[PBEsol] a-SiO2 surface at a coverage of 4.1 OH/nm², band of the O-H stretch of OH bonded to Si (2 modes per cell) at the reacting site before the step O-H* + SiMe3(NMe2) → O-SiMe2(NMe2)* + CH4, cell area 1.5 nm² (remark: one small patch, and a learned potential made the glass): bond length averaged over the stretching bonds = 0.970 Å
[PBEsol] H-terminated Si(100)-(2×1) (one H per dimer atom), band of the symmetric Si-C stretch of CH3 bonded to Si (one mode per cell) at the reacting site after the step Si-H* + SiMe3(NMe2) → Si-SiMe3* + HNMe2, cell area 1.2 nm² (remark: the product may have lower forms): bond length averaged over the stretching bonds = 1.877 Å
[PBEsol] β-Si3N4(0001) with 6.0 NH2 and 6.0 NH per nm², band of the N-C stretch of CH2 bonded to C and N (mixed with the N-C stretch of CH3 bonded to N; rock of CH3 bonded to C; 2 modes per cell) at the reacting site after the step N-H* + Hf(NEtMe)4 → N-Hf(NEtMe)3* + HNEtMe, 1.5 nm² cell (remark: the product may have lower forms): bond length averaged over the stretching bonds = 1.450 Å
[PBEsol] (OH + H)/Ge(100)-(2×1) with one pair on every dimer and all pairs oriented alike along the row, band of the antisymmetric Hf-N stretch of N bonded to two C and Hf (mixed with the rock of CH3 bonded to N; one mode per cell) at the reacting site after the step O-H* + Hf(NMe2)4 → O-Hf(NMe2)3* + HNMe2, cell area 1.3 nm² (remark: the product may have lower forms): bond length averaged over the stretching bonds = 2.019 Å
[r2SCAN+rVV10] hydroxylated α-Al2O3(0001) (15.3 bridging OH/nm²), band of the Mo-O stretch of O bonded to Al and Mo (mixed with the bend of OH bonded to two Al; one mode per cell) at the reacting site after the step O-H* + MoCl5 → O-MoCl4* + HCl, cell area 1.4 nm² (remark: the product may have lower forms): bond length averaged over the stretching bonds = 1.709 Å, Cartesian force constant of the bonded pair projected onto the bond axis = 42.2 eV/Å², contrib. of named motion to band = 48 %
[rev-vdW-DF2] HfO2(-111) (monoclinic, hydroxylated, terminal OH 2.3/nm², bridging OH 2.3/nm²), band of the W-O stretch of O bonded to W (mixed with the bend of OH bonded to two Hf; one mode per cell) at the reacting site after the step O-H* + WF6 → O-WF5* + HF, cell area 1.3 nm² (remark: the product may have lower forms): bond length averaged over the stretching bonds = 1.719 Å
[PBEsol] clean AlN(10-10), band of the N-H stretch of NH bonded to Al and N (one mode per cell) at the reacting site after the step N2H4(g) → N2H3* + H* (at two bonded surface atoms (bare Al and bare N)), cell area 1.2 nm² (remark: the product may have lower forms): bond length averaged over the stretching bonds = 1.024 Å
[PBEsol] clean Si0.25Ge0.75(001)-2×1, band of the Si-H stretch of SiH bonded to two Ge and Si (one mode per cell) at the reacting site after the step SiH2Cl2(g) → SiHCl2* + H* (at the two atoms of one dimer (bare Si and bare Si)), cell area 2.5 nm² (remark: the product may have lower forms): bond length averaged over the stretching bonds = 1.508 Å